Simulation summary

PET-OMat-S+D3(BJ) (machine-learned potential) run on Al₆P₂As₃Sb (0 1 0) (Cm), 12.1 Å slab finished: E_surf = 0.9 J/m^2
DFT-PBE run on NaBiF₄ (112̄0) (R3̄m), 6.2 Å slab finished: E_surf = 0.3 J/m^2
RPBE run on fcc Pd (1 1 1), 17.9 Å slab (remark: doubtful: it includes the strain energy of another functional's geometry) finished: E_surf = 1.1 J/m^2 [experimental value: Pd (fcc, Fm-3m): mean surface energy = 2.1 J/m²]
PBE+D3(BJ) run on CsGeBr₂Cl (0 1 0) (Cm), 8.0 Å slab finished: E_surf = 0.2 J/m^2